1. clean TiN(100), bis(cyclopentadienyl)dihydridomolybdenum adsorbed on a full inhibitor layer of butanethiol (bound by BuSH → C4H9S* + ½ H2; 5.6 per nm²), less one molecule per cell,, lateral cell area: 1.78 nm²: r2SCAN+rVV10 (remark: the reference layer relaxed to a lower form) nearest molecule-to-inhibitor H-H distance 2.24 Å, precursor Mo height above the top non-hydrogen atom of the undisturbed layer 3.1 Å, q_Bader of the adsorbed molecule 0.03 e